{"compound": "Ba2CdAsP", "space_group": "Cmc21, no. 36", "method": "r2SCAN+rVV10", "volume [Å³ per atom]": 31.3}
{"compound": "scandium magnesium gallium boride Sc2Mg3Ga2B8", "space_group": "P-6m2, no. 187", "method": "r2SCAN", "volume [Å³ per atom]": 11.7}